{"formula": "SiO2 on Si(001) under 1.5% biaxial compression", "case": "interstitial O (charge 0; 8.1 Å into the Si from the interface; nearest its centre are O at 0.0 Å, Si at 1.6 Å and Si at 1.6 Å) in a stack", "xc": "PBEsol on HSE06 geometries", "remark": "atoms' shifts narrowly missed their lab check; one small model of the interface", "initial-state Si 2p binding-energy shift caused by the defect (mean over 2 atoms 3.6 Å from the defect's centre) [eV]": 0.05, "initial-state Si 2p binding-energy shift caused by the defect (mean over 2 atoms 3.7 Å from the defect's centre) [eV]": 0.06, "initial-state Si 2p binding-energy shift caused by the defect (one atom 3.8 Å from the defect's centre) [eV]": 0.06, "initial-state Si 2p binding-energy shift caused by the defect (one atom 3.9 Å from the defect's centre) [eV]": 0.05, "initial-state Si 2p binding-energy shift caused by the defect (mean over 2 atoms 4.1 Å from the defect's centre) [eV]": 0.05}